At the RPA+rSE@PBEsol//r2SCAN+rVV10 level, AlMe3 adsorbed on hydroxylated monoclinic HfO2(-111), with 2.3 terminal OH and 2.3 bridging OH per nm² (undissociated, 0.76 molecules/nm²) (remark: not checked against measurements; counts from the monomer, though the vapour can be largely dimers) shows an adsorption energy, defined as E(adsorbate/surface) − E(surface) − E(free adsorbate) of -1.99 eV. At the ωB97M-V//r2SCAN+rVV10 level, TiBr4 adsorbed on hydroxylated α-Al2O3(0001), with 15.3 bridging OH per nm² (coverage 0.73 per nm², intact) (remark: not checked against measurements) shows an adsorption energy, defined as E(adsorbate/surface) − E(surface) − E(free adsorbate) of -1.62 eV. At the rev-vdW-DF2 level, adsorbed SiH3CH2CHCH2 on Si-terminated CoSi2(111) (remark: this method missed its lab check) shows an energy of adsorption (negative = exothermic) of -0.70 eV and a reaction energy to form it from the gases CH4, SiH4 and H2 of 2.34 eV. According to rev-vdW-DF2//r2SCAN+rVV10, AlMe adsorbed on α-cristobalite SiO2(101) with 4.9 single silanols per nm² (undissociated, 0.61 molecules/nm²) (remark: the same calculation in r2SCAN+rVV10 missed its lab check) has an adsorption energy, defined as E(adsorbate/surface) − E(surface) − E(free adsorbate) of -0.72 eV. At the rev-vdW-DF2//r2SCAN+rVV10 level, SF4 adsorbate on Si(111) with a complete Si–H termination layer (undissociated, 0.87 molecules/nm²) (remark: not checked against measurements) shows an adsorption energy, defined as E(adsorbate/surface) − E(surface) − E(free adsorbate) of -0.18 eV. At the r2SCAN+rVV10 level, SiH2Cl2 adsorbed on bare Mo(110) (coverage 0.89 per nm², intact) (remark: this method missed its lab check; at best metastable, as a reacted form is lower in r2SCAN+rVV10) shows an adsorption energy, defined as E(adsorbate/surface) − E(surface) − E(free adsorbate) of -2.87 eV. According to optB88-vdW//rev-vdW-DF2, PhEt adsorbed on Ru(10-15) (PhEt: ethylbenzene) (remark: the same calculation in rev-vdW-DF2 missed its lab check) has an energy of adsorption (negative = exothermic) of -2.55 eV and a formation energy (reference species: CH4(g), H2(g)) of 4.87 eV.